First-principles data

Crystal; Symmetry; Functional; Result
Ru4Ta3Zn; Pmmm; DFT (r2SCAN); "ε″ (interband, 3 eV) 27; ε″ (interband, 5 eV) 14"
Au12La2Pd5; R-3m; DFT (r2SCAN); "ε″ (interband, 0.5 eV) 59; ε″ (interband, 0.75 eV) 36; ε″ (interband, 1 eV) 29; ε″ (interband, 1.25 eV) 25; ε″ (interband, 1.5 eV) 25; ε″ (interband, 2 eV) 19"
Ga7Sn; Fm-3m; DFT (r2SCAN); "ε″ (interband, 0.5 eV) 122; ε″ (interband, 0.75 eV) 40; ε″ (interband, 1 eV) 25; ε″ (interband, 1.25 eV) 26; ε″ (interband, 1.5 eV) 45; ε″ (interband, 2 eV) 19"
Mg4Zn3; I4/mmm; DFT (r2SCAN); "ε″ (interband, 3 eV) 4.2; ε″ (interband, 5 eV) 0.85"
Al2Pd8Sb; Imm2; DFT (r2SCAN); "ε″ (interband, 0.5 eV) 75; ε″ (interband, 0.75 eV) 39; ε″ (interband, 1 eV) 26; ε″ (interband, 1.25 eV) 19; ε″ (interband, 1.5 eV) 20; ε″ (interband, 2 eV) 18"
Ca2Ir2In; C2/c; DFT (r2SCAN); "ε″ (interband, 0.5 eV) 31; ε″ (interband, 0.75 eV) 24; ε″ (interband, 1 eV) 22; ε″ (interband, 1.25 eV) 20; ε″ (interband, 1.5 eV) 18; ε″ (interband, 2 eV) 16"
Bi2CLa6; Fm-3m; r²SCAN+rVV10; "ε″ (interband, 3 eV) 17; ε″ (interband, 5 eV) 8.9"
Nb6Zn7; R-3m; DFT (r2SCAN); "ε″ (interband, 0.5 eV) 79; ε″ (interband, 0.75 eV) 53; ε″ (interband, 1 eV) 49; ε″ (interband, 1.25 eV) 38; ε″ (interband, 1.5 eV) 32; ε″ (interband, 2 eV) 26"